An In atom (neighbours O at 2.08, 2.17, 2.35 and 2.48 Å; nearest metal Ga at 2.97 Å; 1.99 Å from the defect) with the most spin in its sphere at an O vacancy holding one H (charge 0; as H on metal; the missing O was bonded to 1 In, 1 Ga and 1 Zn; nearest metals Ga at 1.8 Å, In at 2.0 Å, Zn at 2.5 Å, Zn at 2.8 Å and Ga at 3.6 Å) in glassy InGaZnO₄ was studied in HSE06 on r2SCAN geometries (remark: not checked against measurements; a learned potential made the glass; it may ionize in a larger cell; this method's Ga and In couplings were 30 to 70% too small in two measured radicals; the isotropic part lacks core polarization; this form is never the stable one in HSE06), where its ¹¹⁵In Fermi contact hyperfine coupling equals 6105 MHz, its principal ¹¹⁵In hyperfine coupling constant of least magnitude equals 6021 MHz, its ¹¹⁵In HFCC (intermediate-magnitude principal component) equals 6027 MHz and its largest-magnitude principal value of the ¹¹⁵In hyperfine tensor equals 6267 MHz.
Within HSE06 on r2SCAN geometries, an In atom (neighbours O at 2.10, 2.18, 2.20 and 2.21 Å; nearest metal In at 3.09 Å; 1.87 Å from the defect) with the most spin in its sphere at an O vacancy (charge +1; the missing O was bonded to 3 In; nearest metals In at 1.9 Å, In at 2.1 Å, In at 2.7 Å, Zn at 3.2 Å and In at 3.6 Å) in amorphous mixed oxide of indium, gallium and zinc in the atomic proportions 3:1:1 (remark: not checked against measurements; a learned potential made the glass; this method's Ga and In couplings were 30 to 70% too small in two measured radicals; the isotropic part lacks core polarization; this form is never the stable one in HSE06) is found to have a ¹¹⁵In Fermi contact hyperfine coupling of 2250 MHz, a principal ¹¹⁵In hyperfine coupling constant of least magnitude of 2168 MHz, a ¹¹⁵In HFCC (intermediate-magnitude principal component) of 2170 MHz and a largest-magnitude principal value of the ¹¹⁵In hyperfine tensor of 2412 MHz.
An In atom (neighbours O at 2.08, 2.09 and 2.10 Å; nearest metal Zn at 3.19 Å; 1.75 Å from the defect) with the most spin in its sphere at an O vacancy (charge +1; the missing O was bonded to 4 In; nearest metals In at 1.7 Å, In at 2.4 Å, In at 2.5 Å, In at 2.8 Å and Zn at 3.6 Å) in non-crystalline In-Zn oxide of metal composition In:Zn = 2:1 was studied in r2SCAN (remark: not checked against measurements; a learned potential made the glass; it may ionize in a larger cell; this method's Ga and In couplings were 30 to 70% too small in two measured radicals; the isotropic part lacks core polarization; this form is never the stable one in HSE06), where its ¹¹⁵In Fermi contact hyperfine coupling equals 3612 MHz, its principal ¹¹⁵In hyperfine coupling constant of least magnitude equals 3530 MHz, its ¹¹⁵In HFCC (intermediate-magnitude principal component) equals 3533 MHz and its largest-magnitude principal value of the ¹¹⁵In hyperfine tensor equals 3773 MHz.
Within LAK on r2SCAN geometries, an In atom (neighbours O at 2.12, 2.13, 2.16, 2.18, 2.23 and 2.39 Å; nearest metal In at 3.08 Å; 4.46 Å from the defect) at an O vacancy (charge +1; the missing O was bonded to 3 In and 1 Zn; nearest metals In at 1.9 Å, In at 2.1 Å, In at 2.7 Å, Zn at 2.7 Å and In at 3.6 Å) in amorphous mixed oxide of indium, gallium and zinc in the atomic proportions 5:1:3 (remark: not checked against measurements; a learned potential made the glass; it may ionize in a larger cell; the isotropic part lacks core polarization; this form is never the stable one in HSE06) is found to have a ¹¹⁵In Fermi contact hyperfine coupling of 37.8 MHz, a principal ¹¹⁵In hyperfine coupling constant of least magnitude of 36.1 MHz, a ¹¹⁵In HFCC (intermediate-magnitude principal component) of 36.6 MHz and a largest-magnitude principal value of the ¹¹⁵In hyperfine tensor of 40.9 MHz.